| compound | space group | system | functional | remark | result | measured |
|---|---|---|---|---|---|---|
| Hg₃Zn₂Al | Cmmm | - | r2SCAN meta-GGA | without LO-TO splitting | highest phonon wavenumber at q = 0 (without LO–TO splitting) 166 1/cm | - |
| CsCl-type CoSi | - | [001]–[110] shear strain: +6.75% | HSE06 hybrid DFT | - | lowest zone-centre optic mode frequency (negative when imaginary) 202.5 1/cm | - |
| CuHg₂AlSe₄ | I4̄2m | - | DFT (PBEsol) | - | G_H 19.70 GPa; VRH Young's modulus 53.32 GPa; elastic constant C11 75.69 GPa; elastic constant C12 51.37 GPa; elastic constant C13 53.35 GPa; elastic constant C33 77.99 GPa | - |
| Ga₂AlP₃ | P3m1 | - | CHGNet 0.3.0 (machine-learned potential) | - | cell volume per atom 21 A^3/atom | - |
| Pt₅Se₆Te₄ | P3m1 | P = 1 GPa | HSE06+D3(BJ) | - | electronic DOS in a window of about ±0.4 eV centered on the Fermi energy 0.240 states/eV per atom | - |
| Ru3Ni3Ge2Si | P-62m | - | MACE-MPA-0 (machine-learned potential) | - | cell volume per atom 13 A^3/atom | - |
| LiNaMoS₄ | I4̄ | - | DFT (PBEsol) | - | hole conductivity effective mass (directional harmonic mean) 1.932 mₑ | - |
| YAlWSe6 | P312 | - | r2SCAN meta-GGA | - | mass density 5.782 g/cc; average nearest-neighbour interatomic distance 2.552 Å; lattice parameter a 6.538 Å; unit-cell edge length c 6.001 Å; mean bond length between the Se site and its 2 nearest neighbours 2.521 Å | - |
| V₂RhC | P6₃/mmc | - | MACE-MPA-0 (machine-learned potential) | - | bulk elastic modulus 199 GPa | - |
| HfSc₃Ta₄Ga₄ | I4mm | -1.5% axial strain in the [100] direction | DFT (PBEsol) | - | lowest zone-centre optic mode frequency (negative when imaginary) 48.18 1/cm | - |
| YRh4P3 | P4/mmm | - | HSE06 hybrid DFT | - | electronic DOS in a window of about ±0.2 eV centered on the Fermi energy 0.299 states/eV per atom | - |
| Ta₄Pt | I4/m | - | DFT (PBEsol) | - | E_f -0.3 eV atom⁻¹ | - |
| antiperovskite Sr3NSb | Pm-3m | -3% biaxial strain in the (001) plane, other dimensions held | AM05 | - | E(ε) − E(0) 21.39 meV/atom; half-trace of the in-plane stress tensor (compression negative) -4.415 GPa | - |
| MgHgSe₂ | P3m1 | - | SevenNet-l3i5 (machine-learned potential) | without LO-TO splitting | highest phonon wavenumber at q = 0 (without LO–TO splitting) 268 1/cm | - |
| GeC | P4₂/mnm | - | r²SCAN+D3(BJ) | - | cell volume per atom 12 A^3/atom | - |
| InTe | Pnnm | - | DFT (PBEsol) | - | mass density 6.713 g/cc; average nearest-neighbour interatomic distance 2.861 Å; lattice parameter a 4.612 Å; unit-cell edge length b 11.74 Å; unit-cell edge length c 4.429 Å; mean separation ⟨d⟩ between tellurium and its 3 closest neighbors 2.914 Å | InTe (I4/mcm): density = 6.29 g/cm³ (298 K) |
| Rb₂TiF₆ | Fm3̄m | with the lattice vectors of Cs₂TiF₆ | DFT (PBEsol) | - | theoretical lowest direct band-gap energy E_dir 5.087 eV | - |
| LiBaAlBi2 | I-4m2 | - | r²SCAN+D3(BJ) | doubtful: the gap is so narrow that the bands may be inverted | hole conductivity effective mass (directional harmonic mean) 0.052 mₑ | - |
| TaIrPtAl | R3m | - | HISS | doubtful: it relaxed to a cell whose proportions differ from the given one's by over 8% | theoretical band gap 0.0 eV | - |
| Ta₅NbN₆ | P6̄ | - | PET-OMAD-S (machine-learned potential) | - | E_f -1.3 eV atom⁻¹ | - |
| MgTaIr₂ | P4/mmm | - | HSE06 hybrid DFT | doubtful: it includes the strain energy of another functional's geometry | E_f -0.7 eV atom⁻¹ | - |
| MgCd₄Te₅ | I4̄m2 | (001) biaxial strain, ε = -3% | r2SCAN meta-GGA | - | lowest zone-centre optic mode frequency (negative when imaginary) 28.01 1/cm | - |
| Al4NP2Sb | P-4m2 | +1.6% biaxial strain in the (110) plane | HSE06 hybrid DFT | - | lattice parameter a 3.828 Å; unit-cell edge length c 10.57 Å; mass density 3.277 g/cc; average nearest-neighbour interatomic distance 2.279 Å; shortest bond length from P to its first coordination sphere 2.362 Å; longest P bond length in the first coordination shell 2.365 Å | - |
| CdSn₂Se₂Te | P3m1 | - | PET-OMAD-S (machine-learned potential) | - | lowest zone-centre optic mode frequency (negative when imaginary) 53.92 1/cm | - |